At the evGW0@r2SCAN level, orthorhombic ordered Hf0.75Zr0.25O2 (Amm2, orthorhombic) ((001) biaxial strain, ε = +3%) shows a calculated smallest direct gap of 5.790 eV.
According to LC-ωPBE, monoclinic CdPb2SnS4 (C2/m, monoclinic) (using the MgPb2SnS4 cell parameters) (remark: doubtful: the step to a band edge, which was taken from another method's bands, may not hold here) has a calculated smallest direct gap of 4.572 eV.